Simulation summary

* alpha-quartz SiO₂, P_{Si}-V_{Si} pair, spin magnetic moments of 1 and 0 μB in charge states -2 and -3, respectively, metastable in charge state -2: r2SCAN meta-GGA (remark: one charge is never the lowest (negative U); an unsure charge correction; less sure for a partly filled level) ΔQ (-2/-3) 2.67 amu^½ Å, max. atomic displacement, -2/-3 0.23 angstrom
* zinc-blende InP (space group F-43m, No. 216), point defect Sb_{In}, spin state with total moment 1 μB for defect charge +1 and 0 μB for defect charge 0: HISS ΔQ (+1/0) 1.83 amu^½ Å, max. atomic displacement, +1/0 0.10 angstrom
* zinc-blende CdTe, point defect Nb_{Cd}, spin state with total moment 1 μB for defect charge +2 and 2 μB for defect charge +1: HISS ΔQ (+2/+1) 3.24 amu^½ Å, max. atomic displacement, +2/+1 0.09 angstrom
* theta-Al₂O₃, point defect Mg_{Al}, Al site, CN = 6 (O), d_avg = 1.93 Å, M = 1 μB (q = 0), 0 μB (q = -1): HISS ΔQ (0/-1) 1.72 amu^½ Å, max. atomic displacement, 0/-1 0.19 angstrom